* Li4SrSb2 (P63/mmc), temperature: 600, bands: hse06, doping: 20: Boltzmann transport at a constant relaxation time (r2SCAN's bands fitted to HSE06's, with spin-orbit coupling) thermopower at 600 K for hole doping of 10²⁰ cm⁻³ within the constant scattering time approximation 151 uV/K, conductivity effective mass at a hole concentration of 10²⁰ cm⁻³ and 600 K 0.59 m_0, p-type Fermi surface complexity factor Nv*K* at 10²⁰ cm⁻³ and 600 K 1.2, p-type power factor maximised over carrier concentration at 600 K for a 10 fs scattering time 23.1 μW/(cm K²), doping-optimized p-type power factor along the most favorable axis at 600 K for a 10 fs scattering time 40.6 μW/(cm K²), p-type power factor anisotropy at 600 K (best-axis peak over worst-axis value at the same doping) 2.3